Calculated properties

- FePdPt2 (space group Pmmm, #47): DFT-PBEsol formation energy per atom -0.2 eV per atom
- TiSiC2 (space group P3m1, #156): DFT-PBE K_0 182 GPa